Simulation summary

Al3GeP2 in I-4m2 by r²SCAN => formation energy -0.41 eV/atom
Pd₃PtAs₈ in No. 4 by r2SCAN+rVV10 => magnetic moment 0.00 μB/atom
CsK2Pd4Sn2 in Fmm2 by r2SCAN+rVV10 => formation energy -0.32 eV/atom
Bi₄UNb₁₀TcO₃₆ in No. 2 by r²SCAN (remark: the magnetic order is undecided) => largest atomic moment 1.60 μB, magnetisation 0.05 T, lead of parallel spins over the best other order 0.0 meV per magnetic atom
Mg4HfTi3N8 in P2/m, (211) surface by the study of adsorption in HSE06+D4 (starting from r2SCAN+rVV10's structures) => adsorption energy of CO by HSE06+D4 -1.22 eV
Ni₄TiGeRe₄Te₂O₂₈ in No. 149 by r²SCAN => shear modulus 35 GPa, Young's modulus 85 GPa
In₃Se₄S in No. 1 by r2SCAN+rVV10 => volume 25.9 Å³/atom
CuTa₁₆Mo₇O₄₈ in No. 1 by r2SCAN+U => volume 11.9 Å³/atom
CsHf₂Rh₈Sb₂ in No. 123 by r²SCAN => volume 19.9 Å³/atom
Ag₂HgSiO₄(111) surface in No. 42 by r²SCAN => surface energy 0.58 J/m2
LiCaYMg₃N₄ in No. 1 by r2SCAN+rVV10 => formation energy -1.12 eV/atom
Tl4In3AlS8 in Cc by r2SCAN+rVV10 => formation energy -0.77 eV/atom
Mg47Zn6SnN36 in Cm by HSE => calculated band gap with spin-orbit coupling 1.05 eV
Rh₅In₃ in No. 65 by r²SCAN => bulk modulus 186 GPa
Cd₁₆PdTe₁₆ in No. 217 by r²SCAN => density 5.80 g/cm³, energy above competing phases 43 meV/atom, cohesive energy 2.26 eV/atom
Ca₃MgSe₄(210) surface in No. 221 by r2SCAN+rVV10 => surface energy 0.74 J/m2
YGaS₃ in No. 40 by r²SCAN => electronic permittivity by r2SCAN 5.03
Ac₂MgSiO₆ in No. 225 by r²SCAN => density 8.57 g/cm³, energy above competing phases 37 meV/atom, cohesive energy 6.48 eV/atom
Sc3O in P-3m1 by r²SCAN => shear modulus 37 GPa, Young's modulus 96 GPa
Zn₃₀OTe₂₄S₅ in No. 1 by HSEsol => calculated band gap 1.48 eV
CuZnPS₄ in No. 82 by r²SCAN => density 3.43 g/cm³, energy above competing phases -18 meV/atom, cohesive energy 3.46 eV/atom
LuGaO₃ in No. 161 by r²SCAN => calculated band gap 4.21 eV
VCrFeCo₃ in No. 156 by r²SCAN => magnetic moment 1.62 μB/atom
Bi₂₃MoAs₈Te₂₄(101) surface in No. 1 by r2SCAN+rVV10 (remark: may be polar) => surface energy 0.40 J/m2
Pd₃Au₂Hg₂Cd₄(001) surface in No. 139 by RPBE => adsorption energy of O by RPBE 2.30 eV, adsorption energy of OOH by RPBE 4.03 eV, adsorption energy of O less that of OOH by RPBE -1.73 eV
HfTaCuAl3 in R3m by r²SCAN => density 8.94 g/cm³, energy above competing phases 5 meV/atom, cohesive energy 5.29 eV/atom, states at Fermi level 0.40 per eV per atom
NiCu₂Au₅(113) surface in No. 123, ISPIN = 1 by r²SCAN => work function 5.01 eV
Ni₃O₄ in No. 65 by r2SCAN+U => shear modulus 89 GPa, Young's modulus 226 GPa
NaLiBe₃O₄ in No. 2 by r²SCAN => density 2.84 g/cm³, energy above competing phases -21 meV/atom, cohesive energy 5.41 eV/atom
CaAuTlIn in No. 51 by r²SCAN => bulk modulus 55 GPa
Sc5Ti2B8C2H2 in R3m by r²SCAN => elongation of the equilibrium shape 1, flatness of the equilibrium shape 4.1, share of the equilibrium shape on its main form of face 67 %, mean surface energy of the equilibrium shape 1.20 J/m², formation energy of a 5 nm particle -0.741 eV per atom, sphericity of the equilibrium shape 0.66
Cu₃Si₄O₁₀(OH)₂ in No. 2 by r2SCAN+U+rVV10 => bulk modulus 57 GPa